DFT results

We ran r2SCAN+rVV10 on the (001) face of AlFeGe [P4/nmm, #129] (film 5.5 angstroms in thickness) and found that its E_surf is 1.7 J m-2.